DFT results

| compound | system | method | remark | ¹⁷O QCC (C_Q) [MHz] |
|---|---|---|---|---|
| amorphous InGaZnO4 of low density (4.75 g/cm³) | O atom (bonded to 2 In and 1 Ga; 2.88 Å from the defect) at interstitial H (charge -1; as H on metal; nearest metals Ga at 1.6 Å, Ga at 2.0 Å, Ga at 2.8 Å, Zn at 3.3 Å and In at 3.4 Å) | HSE06 on r²SCAN geometries | such values missed their lab check; a learned potential made the glass; usually not the lowest form at this charge | 5.01 |